Simulation summary

DFT-r2SCAN gives Mo$_{2}$Se$_{3}$Te (P-3m1) (remark: doubtful: it includes the strain energy of another functional's geometry) an energy relative to the P3m1 ordering with 6% unlike pairs of 1.091 meV atom⁻¹.